Computed values

gas-phase dissociative electron attachment e⁻ + Ni(CO)3(CNMe) → Ni(CO)3 + CNMe⁻ (as loosely held pieces), CNMe: methyl isocyanide by ωB97M-V//ωB97X-D3(BJ) (remark: not checked against measurements) -> thermochemical threshold energy at 0 K 1.33 eV
gas-phase dissociative electron attachment e⁻ + Ru(allyl)I(CO)3 → Ru(allyl)I(CO)2⁻ + CO by r2SCAN-D4//ωB97X-D3(BJ) (remark: not checked against measurements) -> thermochemical threshold energy at 0 K -0.61 eV
the gas-phase dissociative electron attachment e⁻ + ZnMe2(OMe2) → ZnMe(OMe2) + CH3⁻ by r2SCAN-D4//ωB97X-D3(BJ) (remark: not checked against measurements) -> thermochemical threshold energy at 0 K 3.10 eV
gas-phase dissociative electron attachment e⁻ + Hf(NEt2)4 → Hf(NEt2)3 + NEt2⁻ by r2SCAN-D4//ωB97X-D3(BJ) (remark: not checked against measurements) -> thermochemical threshold energy at 0 K 3.18 eV
the gas-phase ion-pair formation e⁻ + SiH3(NMe2) → SiH2(NMe2)⁺ + H⁻ + e⁻ by CCSD(T)//ωB97X-D3(BJ) (remark: not checked against measurements) -> thermochemical threshold energy at 0 K 9.29 eV
the gas-phase dissociative electron attachment e⁻ + CH3CF=CH2 → CH3CFCH⁻ (as loosely held pieces) + H, parent molecule: 2-fluoropropene by B2GP-PLYP-D3(BJ)//ωB97X-D3(BJ) (remark: not checked against measurements) -> thermochemical threshold energy at 0 K 2.73 eV
gas-phase dissociative electron attachment e⁻ + SiPh(OMe) → Si(OMe)⁻ + Ph by ωB97M-V//ωB97X-D3(BJ) (remark: not checked against measurements) -> thermochemical threshold energy at 0 K 3.39 eV
gas-phase dissociative ionization e⁻ + AsCl2(NEtMe) → AsCl2 + NEtMe⁺ (rearranged) + 2 e⁻ by CCSD(T)//ωB97X-D3(BJ) (remark: not checked against measurements) -> thermochemical threshold energy at 0 K 7.86 eV
gas-phase dissociative ionization e⁻ + InMe2(CH2Ph) → InMe(CH2Ph)⁺ + CH3 + 2 e⁻ by B2GP-PLYP-D3(BJ)//ωB97X-D3(BJ) (remark: not checked against measurements) -> thermochemical threshold energy at 0 K 8.30 eV
the gas-phase dissociative electron attachment e⁻ + ZnH(SiH3) → Zn(SiH3) + H⁻ by PBE0-D3(BJ)//ωB97X-D3(BJ) (remark: not checked against measurements) -> thermochemical threshold energy at 0 K 2.49 eV
electron-attachment-induced cleavage of vapor-phase RhCl₂Br into neutral RhClBr and the atomic chlorine anion by PBE0-D3(BJ)//ωB97X-D3(BJ) (remark: not checked against measurements; a ground state's spin is unsure) -> thermochemical threshold energy at 0 K -1.44 eV
gas-phase ion-pair formation e⁻ + SiMe2(OH)2 → SiMe2(OH)⁺ + OH⁻ + e⁻ by CCSD(T)//ωB97X-D3(BJ) (remark: not checked against measurements) -> thermochemical threshold energy at 0 K 10.20 eV
gas-phase DI process e⁻ + ZrCl₂(NH₂)₂ → 2e⁻ + ZrCl₂(NH₂)⁺ + NH₂ by B2GP-PLYP-D3(BJ)//ωB97X-D3(BJ) (remark: not checked against measurements) -> thermochemical threshold energy at 0 K 11.36 eV
HCHO⁺ formation from gas-phase CH₂OH (e⁻ + CH₂OH → HCHO⁺ + H + 2e⁻), parent molecule: hydroxymethyl radical by ωB97M-V//ωB97X-D3(BJ) (remark: not checked against measurements) -> thermochemical threshold energy at 0 K 11.99 eV
gas-phase dissociative ionization e⁻ + Nb(O)Me → NbO⁺ + CH3 + 2 e⁻ by PBE0-D3(BJ)//ωB97X-D3(BJ) (remark: not checked against measurements) -> thermochemical threshold energy at 0 K 9.76 eV
the gas-phase dissociative ionization e⁻ + MoCl2(CO)2 → MoCl2(CO)⁺ + CO + 2 e⁻ by r2SCAN-D4//ωB97X-D3(BJ) (remark: not checked against measurements) -> thermochemical threshold energy at 0 K 10.27 eV
gas-phase ion-pair dissociation e⁻ + IrF₆ → IrF₅⁺ + F⁻ + e⁻ by B2GP-PLYP-D3(BJ)//ωB97X-D3(BJ) (remark: not checked against measurements) -> thermochemical threshold energy at 0 K 11.67 eV
PBr₂⁻ + Br dissociation channel of electron attachment to an isolated PBr₃ molecule by PBE0-D3(BJ)//ωB97X-D3(BJ) (remark: not checked against measurements) -> thermochemical threshold energy at 0 K 0.88 eV
the gas-phase dissociative ionization e⁻ + PbOF → PbF + O⁺ + 2 e⁻ by CCSD(T)//ωB97X-D3(BJ) (remark: not checked against measurements) -> thermochemical threshold energy at 0 K 16.18 eV
Cu⁻ + PH₃ channel in DEA to Cu(PH₃) in the gas phase by CCSD(T)//ωB97X-D3(BJ) (remark: not checked against measurements) -> thermochemical threshold energy at 0 K -0.75 eV
the gas-phase dissociative ionization e⁻ + SnH3(OH) → SnH2(OH) + H⁺ + 2 e⁻ by B2GP-PLYP-D3(BJ)//ωB97X-D3(BJ) (remark: not checked against measurements) -> thermochemical threshold energy at 0 K 16.65 eV
gas-phase dissociative electron attachment e⁻ + FeMe → Fe⁻ + CH3 by B2GP-PLYP-D3(BJ)//ωB97X-D3(BJ) (remark: not checked against measurements; spin-contaminated) -> thermochemical threshold energy at 0 K 1.39 eV
the gas-phase dissociative ionization e⁻ + GaH2(NHtBu) → GaH(NHtBu) + H⁺ + 2 e⁻ by ωB97M-V//ωB97X-D3(BJ) (remark: not checked against measurements) -> thermochemical threshold energy at 0 K 16.91 eV
gas-phase dissociative ionization e⁻ + PMe2(NHMe) → PMe2⁺ + NHMe + 2 e⁻ by B2GP-PLYP-D3(BJ)//ωB97X-D3(BJ) (remark: not checked against measurements) -> thermochemical threshold energy at 0 K 11.06 eV